Within r²SCAN, orthorhombic Zr3PN (space group Cmcm) is found to have a shear modulus G of 106 GPa, an elastic modulus of 266 GPa, a Poisson's ratio ν of 0.25, a mass per unit volume of 6.59 g/cm3, a modulus of hydrostatic compression of 178 GPa and an AU of 0.30.

Within r²SCAN, orthorhombic HfNbMn (space group Imma) is found to have a shear modulus G of 62.8 GPa, an elastic modulus of 161 GPa, a Poisson's ratio ν of 0.28, a mass per unit volume of 10.2 g/cm3, a modulus of hydrostatic compression of 121 GPa and an AU of 0.13.

monoclinic Sc6BTe5 (space group C2/m) was studied in r²SCAN, where its shear modulus G equals 37.5 GPa, its elastic modulus equals 93.2 GPa, its Poisson's ratio ν equals 0.24, its mass per unit volume equals 5.27 g/cm3, its modulus of hydrostatic compression equals 60.0 GPa and its AU equals 0.05.

Within r²SCAN, double perovskite lanthanum magnesium titanate is found to have a shear modulus G of 90.9 GPa, an elastic modulus of 229 GPa, a Poisson's ratio ν of 0.26, a mass per unit volume of 6.06 g/cm3, a modulus of hydrostatic compression of 157 GPa and an AU of 0.09.